1. LaHg2 intermetallic (P6/mmm): DFT (r2SCAN) DOS at the Fermi level 0.70 per eV per atom